Simulation summary

amorphous phase of In-Ga-Zn-O with 1:3:2 cation stoichiometry, Ga atom (bonded to 5 O at 1.82 to 2.21 Å), quenched structure 4, no defects by DFT (r2SCAN) (remark: such values missed their lab check; a learned potential made the glass) => quadrupole coupling C_Q of ⁷¹Ga 25.9 MHz, field-gradient asymmetry η 0.43
two-layer vdW heterostructure stacked AbA CbC with WSe2 beneath MoSSe (S-Mo-Se from the bottom), bottom-up stacking notation, uppercase anions, strained into a commensurate 1×1 cell by rev-vdW-DF2 (remark: not checked against measurements; sensitive to the choice of valence shells) => energy relative to AbA BaB stacking 18.24 meV per unit cell, interlayer spacing between the facing atomic planes 3.136 Å
amorphous InGaO_x (In/Ga = 1/1), O atom (neighbours In at 2.16 Å (which has 6 O), In at 2.16 Å (6 O), In at 2.22 Å (5 O), In at 2.32 Å (4 O); 3.7 Å from the defect) at an O vacancy (charge 0; the missing O was bonded to 4 In; nearest metals In at 1.7 Å, In at 2.1 Å, In at 2.5 Å, In at 2.6 Å and Ga at 3.8 Å) by LAK ΔSCF on r2SCAN geometries (remark: not checked against measurements; a learned potential made the glass; includes a lasting rearrangement of the glass) => core-level O 1s binding-energy shift (relative to its element's mean in the defect-free film) -0.27 eV
amorphous Al2O3 with 7.2 OH per nm², reaction [C6H6N]* + W(CO)6 → [C6H6N]W(CO)5* + CO at a full inhibitor layer of aniline (bound by aniline + OH* → C6H6N* + H2O; 4.5 per nm²), less one molecule per cell,, 1.11 nm² cell, gas at 10 Pa by transition-state theory on rev-vdW-DF2//r2SCAN+rVV10 (remark: not checked against measurements; one patch of a glass that a learned potential made; the slab has a lower form; with estimated vibrations) => log10 of the net rate per site in s⁻¹, ignoring competing reactions (150 °C) -20.6, log10 of the net rate per site in s⁻¹, ignoring competing reactions (250 °C) -16.8, log10 of the net rate per site in s⁻¹, ignoring competing reactions (350 °C) -14.2
4H-SiC(0001), with one H on each top Si atom, after adsorbing 12.2 O per nm², removal of one surface atom as Si(g), in-plane supercell area: 0.98 nm2 by rev-vdW-DF2//r2SCAN+rVV10 (remark: not checked against measurements; a rebuilt layer, which a real surface needn't reach; an upper bound; on the hexagonally stacked one of this polytype's two terraces) => removal energy (at the easiest site found, with any ligands taken from the surface) 12.51 eV
one Cu adatom on free-standing monolayer 1H-MoS2 with one Mo replaced by Nb by r2SCAN+rVV10 (remark: not checked against measurements) => barrier to pass through the sheet from where it lands 4.81 eV
amorphous InGaO_x (In/Ga = 3/1), O atom (bonded to 1 In and 2 Ga; 2.63 Å from the defect) at an O vacancy (charge 0; the missing O was bonded to 1 In and 2 Ga; nearest metals Ga at 1.5 Å, In at 1.9 Å, Ga at 2.4 Å, Ga at 2.7 Å and Ga at 3.5 Å) by DFT (r2SCAN) (remark: such values missed their lab check; a learned potential made the glass) => quadrupole coupling C_Q of ¹⁷O 5.09 MHz, field-gradient asymmetry η 0.38
a-SiO2 after densification, one Ar atom, at the bottleneck of one simulation cell, within a ring of 10 Si and 10 O, centered 1.99 Å from the nearest atom of the unperturbed glass, shortest contact Ar···O 2.53 Å by rev-vdW-DF2 on r2SCAN+rVV10 geometries (remark: not checked against measurements; the glass is a bond-switching model) => barrier to permeation (highest point of the easiest path through the glass, relative to the free gas) 2.49 eV, barrier to diffusion (highest point of the easiest path through the glass, relative to the lowest site) 2.31 eV
3-atom Ru cluster on bare β-Si3N4(0001), best structure from the search, no reaction with the substrate by r2SCAN+rVV10 (remark: this method missed its lab check; the surface is metastable, as it has a lower form) => binding energy per atom against isolated adatoms (positive if bound) 0.35 eV, energy to detach one atom as an isolated adatom 0.88 eV, energy per atom relative to the bulk metal 1.00 eV, binding energy per atom against free atoms (positive if bound) 5.67 eV
amorphous SiOₓ with x = 1.75 (modelled as Si40O70), one H2 molecule, at one cell's bottleneck, in a ring of 8 Si and 7 O atoms, centred 2.58 Å from the nearest atom of the undisturbed glass, closest contact H to O 2.63 Å, at the transition state by r2SCAN+rVV10 (remark: the glass is a bond-switching model) => harmonic wavenumber of the guest with the glass held still (highest mode) 4440 cm-1, harmonic wavenumber of the guest with the glass held still (2nd highest mode) 530 cm-1, harmonic wavenumber of the guest with the glass held still (3rd highest mode) 280 cm-1, harmonic wavenumber of the guest with the glass held still (4th highest mode) 220 cm-1
amorphous phase of In-Ga-Zn-O with 1:1:2 cation stoichiometry, O atom (bonded to 1 In, 1 Ga and 1 Zn; 1.62 Å from the defect) at interstitial H (charge -1; as a hydroxyl; nearest metals Zn at 2.3 Å, Zn at 2.3 Å, Ga at 2.5 Å, Ga at 2.8 Å and In at 3.0 Å) by DFT (r2SCAN) (remark: not checked against measurements; a learned potential made the glass; metals trap two of the electrons, and in HSE06 such forms are almost never as stable as charge +1; without the cell's charged background, about 0.2 eV higher per unit of positive charge; with the core hole its sign may differ) => initial-state O 1s binding-energy shift (relative to its element's mean in the defect-free film) 0.15 eV, initial-state O 1s binding-energy shift (relative to the same atom without the defect) 0.10 eV
Mo (Im-3m), in biaxial tension in (100), equal strains in the plane, free along its normal by DFT (r2SCAN) => volume change (at 0.8% biaxial strain) 1.1 %, volume change (at 2% biaxial strain) 2.7 %, volume change (at 4% biaxial strain) 5.5 %, volume change (at 6% biaxial strain) 8.3 %, volume change (at 8% biaxial strain) 10.7 %, volume change (at 8.5% biaxial strain) 11.0 %
wurtzite AlN, N self-interstitial complexed with Al-site Ge, charge -2, atom: Al with 5 N at 1.85 to 2.03 Å, 2.0 Å from the defect by HSE06 ΔSCF on r2SCAN geometries (remark: such values missed their lab check, which had only other elements) => core-level Al 2p binding-energy shift (relative to the perfect crystal) -1.38 eV
W2C (P-31m, No. 162), vacancy-mediated migration of Ru, substituting for W, as a complex with a vacant W site by DFT (r2SCAN) (remark: not checked against measurements; activation energies built on it missed their lab check) => migration barrier (along [001]) 3.02 eV, upper bound on the migration barrier (in all three dimensions) 3.18 eV, top of the highest hop in which the guest moves (above the lowest guest-vacancy pair) 2.34 eV
La2CCl (R-3m, No. 166), r2SCAN-relaxed structure by PBEsol + Boltzmann transport with a constant mean free path (remark: not checked against measurements) => transverse orbital magnetoresistance Δρ/ρ (averaged over three axes, with field times mean free path at 100 T nm) 0.30 %, transverse orbital magnetoresistance Δρ/ρ (averaged over three axes, with field times mean free path at 1000 T nm) 17 %, longitudinal orbital magnetoresistance Δρ/ρ (averaged over three axes, with field times mean free path at 100 T nm) 0.12 %, longitudinal orbital magnetoresistance Δρ/ρ (averaged over three axes, with field times mean free path at 1000 T nm) 6.0 %
loss of one Cl atom from adsorbed ZnCl2 to the Rh(111) surface, leaving ZnCl* and Cl* by RPBE//rev-vdW-DF2 (remark: this method puts whole depositions too far uphill) => reaction energy (each species adsorbed separately) -0.49 eV
a-InGaZnO4, Ga atom (neighbours O at 1.82, 1.83, 1.98, 1.98 and 2.15 Å; nearest metal In at 3.03 Å; 2.52 Å from the defect) at interstitial H (charge +1; as a hydroxyl; nearest metals Ga at 2.5 Å, In at 2.7 Å, In at 2.8 Å, Ga at 3.1 Å and In at 3.1 Å) by r2SCAN ΔSCF (remark: not checked against measurements; a learned potential made the glass; without the cell's charged background, about 0.2 eV higher per unit of positive charge) => core-level Ga 2p binding-energy shift (relative to its element's mean in the defect-free film) 0.23 eV
HfO2 (Pca21, No. 29), Hf-site C by DD-RSH-CAM (remark: a further charge may be stable; the carriers may be the host's own; a charge may not be stable) => highest stable charge 4 e
ordered Hf0.5Zr0.5O2 (Pc, No. 7), Zr-site Al, polar orthorhombic phase, Hf and Zr in alternate (001) planes, charge 0, spin 1/2, about C1 symmetry, nucleus: Zr with 7 O at 2.04 to 2.29 Å, 3.68 Å from the atom with the most spin by PBEsol on HSE06 geometries (remark: a lower, rearranged state exists; the isotropic part is numerically unsure by about 3 MHz; the isotropic part lacks core polarization) => isotropic ⁹¹Zr hyperfine coupling a 3.68 MHz
a stack of amorphous SiO2 on amorphous InGaZnO4, interface 1 by DFT (r2SCAN) (remark: one small model of the interface; the same calculation in HSE06 missed its lab check) => valence band offset (VBM of amorphous InGaZnO4 less that of amorphous SiO2) 0.40 eV, conduction band offset (CBM of amorphous SiO2 less that of amorphous InGaZnO4) 4.46 eV
the gas-phase dissociative electron attachment e⁻ + AlCl2(OSiMe3) → AlCl2 + OSiMe3⁻ by ωB97M-V//ωB97X-D3(BJ) (remark: not checked against measurements) => thermochemical threshold energy at 0 K 2.85 eV
the gas-phase ion-pair formation e⁻ + ReO2(OMe) → ReO(OMe)⁺ + O⁻ + e⁻ by CCSD(T)//ωB97X-D3(BJ) (remark: not checked against measurements; some of this molecule's thresholds have a large triples correction) => thermochemical threshold energy at 0 K 13.62 eV
monoclinic (P21/c) HfO2 with Ca on 3.12% of the cation sites and compensating vacancies on 1.56% of the O sites, clamped to the polar phase's (001) plane at +3% biaxial strain, in its own lowest orientation, one quasi-random Hf31CaO63 cell by r2SCAN+rVV10 => effective coordination number of Ca 5.9, mean bond length of Ca 2.275 Å, effective coordination number of Hf 6.6, mean bond length of Hf 2.127 Å, effective coordination number of O 3.4, mean bond length of O 2.132 Å
Ge(100)-(2×1), with one Cl on each dimer atom, etch step (*Ge)2(*GeCl)GeCl + MeOH(g) → (*Ge)2(*GeCl)Ge(OCH3) + HCl(g) (MeOH replacing Cl), 1.28 nm² cell by HSE06-D3(BJ)//r2SCAN+rVV10 with a ωB97M-V cluster correction (remark: not checked against measurements) => adsorption energy before reaction (negative if bound) -0.33 eV, reaction energy (from the separated reactants to the separated products) 0.47 eV, reaction energy (from the separated reactants to the adsorbed products, before desorption) 0.23 eV, desorption energy of the gaseous product 0.24 eV